amorphous 1:3:6 indium-gallium-zinc oxide, O atom (bonded to 1 Ga and 2 Zn; 3.90 Å from the defect) at an O vacancy holding one H (charge +1; as H on metal; the missing O was bonded to 2 Ga and 1 Zn; nearest metals Ga at 1.8 Å, Zn at 2.3 Å, Ga at 2.3 Å, Zn at 3.1 Å and Ga at 3.1 Å)
functional: HSE06 on r2SCAN geometries
remark: such values missed their lab check; a learned potential made the glass; the sign means little, as η is near 1
quadrupole coupling C_Q of ¹⁷O: -4.61 MHz

amorphous indium zinc oxide with an atomic In:Zn ratio of 1:5, O atom (bonded to 1 In and 3 Zn; 2.87 Å from the defect) at an O vacancy holding one H (charge -1; as H on metal; the missing O was bonded to 4 Zn; nearest metals Zn at 1.8 Å, Zn at 1.9 Å, Zn at 2.4 Å, Zn at 2.6 Å and Zn at 3.2 Å)
functional: HSE06 on r2SCAN geometries
remark: such values missed their lab check; a learned potential made the glass; it may ionize in a larger cell; metals trap two of the electrons, and in HSE06 such forms are almost never as stable as charge +1
quadrupole coupling C_Q of ¹⁷O: 2.98 MHz